Calculations on the aqueous cleavage of the Si-N bond of SiF2-NH in the ring SiF2NH(SiH2NH)2 (a cluster model of silicon nitride) by acid hydrolysis with H3O⁺ (3 further explicit waters, etchant at 1 mol/L, associative path) with ωB97M-V/C-PCM//B3LYP-D4 (remark: this method missed its lab check) yield a ΔG for forming the fourth intermediate, an adduct, from the isolated reactants at 25 °C of 45.6 kJ/mol, a free-energy difference at 25 °C (fifth intermediate, an adduct, minus separated reactants) of 17.0 kJ/mol, a Gibbs energy of the fifth transition state relative to the separated reactants (Si-O forms, 25 °C) of 27.1 kJ/mol, a relative free energy ΔG of the adduct intermediate Int6 at 25 °C with the separated reactants taken as zero of -29.5 kJ/mol, a free energy of the seventh intermediate, an adduct, with respect to the isolated reactants at 25 °C of 8.5 kJ/mol and a Gibbs energy of the seventh transition state relative to the separated reactants (Si-N breaks, 25 °C) of 32.6 kJ/mol.
Calculations on the aqueous-phase reaction of HF, aided by H3O⁺, with the silicon nitride model compound Si(NH2)2F-NH2 to break the Si–N bond (3 additional explicit water molecules, 1 M preassociated etchant, associative pathway) with LC-ωPBE-D3(BJ)/SMD//B3LYP-D4 (remark: this method missed its lab check) yield a ΔG for forming the fourth intermediate, an adduct, from the isolated reactants at 25 °C of -113.7 kJ/mol, a Gibbs free energy of TS3 (3 H transfers) relative to the separated reactants at 25 °C of -105.3 kJ/mol, a free-energy difference at 25 °C (fifth intermediate, an adduct, minus separated reactants) of -181.3 kJ/mol, a fourth transition-state free energy with respect to infinitely separated reactants (silicon–nitrogen bond cleavage, 25 °C) of -120.8 kJ/mol and a free energy of the product complex with respect to the isolated reactants at 25 °C of -194.3 kJ/mol.
With ωB97M-V/C-PCM//B3LYP-D4, we obtain for the H3O⁺-assisted cleavage of the Si-N bond in SiH2(NH2)-NHSiH3 (a model cluster for hydrogen-rich silicon nitride or polysilazane) by aqueous HF (3 additional explicit water molecules, 1 M preassociated etchant, associative pathway) (remark: this method missed its lab check) a ΔG for forming the fourth intermediate, an adduct, from the isolated reactants at 25 °C of -88.5 kJ/mol and a free energy of the product complex with respect to the isolated reactants at 25 °C of -120.6 kJ/mol.
With LC-ωPBE-D3(BJ)/SMD//B3LYP-D4, we obtain for the aqueous cleavage of the Si-N bond of Si(NH2)2F-NHSiH3 (a cluster model of silicon nitride) by NH2OH (by its O) (plus 3 explicit H2O, etchant conc. 1 M, proceeding associatively) (remark: this method missed its lab check) a ΔG for forming the fourth intermediate, an adduct, from the isolated reactants at 25 °C of 1.5 kJ/mol, a Gibbs energy of the fifth transition state relative to the separated reactants (Si-O forms, 25 °C) of 34.7 kJ/mol, a free-energy difference at 25 °C (fifth intermediate, an adduct, minus separated reactants) of -43.7 kJ/mol, a relative free energy ΔG of the adduct intermediate Int6 at 25 °C with the separated reactants taken as zero of 9.6 kJ/mol, a free energy of the seventh intermediate, an adduct, with respect to the isolated reactants at 25 °C of 2.7 kJ/mol and a Gibbs energy of the eighth transition state relative to the separated reactants (Si-N breaks, 25 °C) of 8.6 kJ/mol.
Calculations on silicon–nitrogen bond rupture in a cluster model of polysilazane or hydrogen-rich nitride, SiH(NH2)2-NHSiH3, through acid hydrolysis with the H3O⁺ ion in aqueous media (plus 3 explicit H2O, etchant conc. 1 M, proceeding associatively) with PBE0-D3(BJ)/SMD//B3LYP-D4 (remark: this method missed its lab check) yield a ΔG for forming the fourth intermediate, an adduct, from the isolated reactants at 25 °C of -35.5 kJ/mol, a TS5 Gibbs energy minus the sum of the isolated reactant Gibbs energies (3 H transfers, T = 25 °C) of -18.8 kJ/mol, a free-energy difference at 25 °C (fifth intermediate, an adduct, minus separated reactants) of -82.9 kJ/mol, a ΔG(isolated reactants → TS6) at 25 °C with the Si-N bond breaking in TS6 of -65.3 kJ/mol and a free energy of the product complex with respect to the isolated reactants at 25 °C of -108.4 kJ/mol.
Calculations on the aqueous SiF3-OSi(OH)3 + NH3 reaction (Si–O cleavage, SiO2 cluster model) (plus 3 explicit H2O, etchant conc. 1 M, proceeding associatively) with ωB97M-V/SMD//B3LYP-D4 (remark: this method missed its lab check) yield a ΔG for forming the fourth intermediate, an adduct, from the isolated reactants at 25 °C of 5.0 kJ/mol, a Gibbs energy change from the separated reactants to the fifth transition state (Si–O bond rupture) at 25 °C of 15.7 kJ/mol and a free energy of the product complex with respect to the isolated reactants at 25 °C of -0.6 kJ/mol.
With PBE0-D3(BJ)/SMD//B3LYP-D4, we obtain for the aqueous-phase reaction of H3PO4, aided by H3O⁺, with the silicon nitride model compound Si(NH2)3-N(SiH3)2 to break the Si–N bond (3 additional explicit water molecules, 1 M preassociated etchant, associative pathway) (remark: this method missed its lab check) a ΔG for forming the fourth intermediate, an adduct, from the isolated reactants at 25 °C of -141.2 kJ/mol, a TS5 Gibbs energy minus the sum of the isolated reactant Gibbs energies (3 H transfers, T = 25 °C) of -92.8 kJ/mol, a free-energy difference at 25 °C (fifth intermediate, an adduct, minus separated reactants) of -117.0 kJ/mol, a ΔG(isolated reactants → TS6) at 25 °C with the Si-N bond breaking in TS6 of -94.5 kJ/mol and a free energy of the product complex with respect to the isolated reactants at 25 °C of -123.9 kJ/mol.
Calculations on the silicon nitride wet-etch step in which H2O cleaves the Si-N bond of the model cluster Si(NH2)3-NHSi(OH)3 in aqueous solution (neat H₂O, associative path, 3 added explicit H₂O) with r²SCAN-D4/SMD//B3LYP-D4 (remark: this method missed its lab check) yield a ΔG for forming the fourth intermediate, an adduct, from the isolated reactants at 25 °C of -7.2 kJ/mol, a Gibbs energy change from the separated reactants to the fifth transition state (Si–N bond rupture) at 25 °C of 11.9 kJ/mol and a free energy of the product complex with respect to the isolated reactants at 25 °C of -82.8 kJ/mol.